ωB97M-V//ωB97X-D3(BJ) gives gaseous CrH2 (name: chromium dihydride) (remark: spin-contaminated) a Cr 3d character of the vertically ionized orbital of 57 %, a Cr 4s character of the vertically ionized orbital of 28 %, a H 1s character of the vertically ionized orbital of 12 % and a r.m.s. radius of the orbital that loses an electron on vertical ionisation of 1.3 Å.